Simulation summary

With rev-vdW-DF2, we obtain for the band of the C-H stretch of CH2 bonded to C and N (the lower in wavenumber of 2 such; one mode per cell) at the reacting site before the step O-Hf(NEtMe)(OH)2* + H2O → O-Hf(OH)3* + HNEtMe (earlier: Hf(NEtMe)4 binds at O-H and loses NEtMe as HNEtMe, then H2O replaces the grafted group's NEtMe with OH, releasing HNEtMe (twice)) on α-cristobalite SiO₂(101) with a single-silanol density of 4.9 nm⁻² (simulation cell of 1.6 nm²) (remark: such values missed their lab check in r2SCAN+rVV10) a ν̃_harm of 2872 cm-1.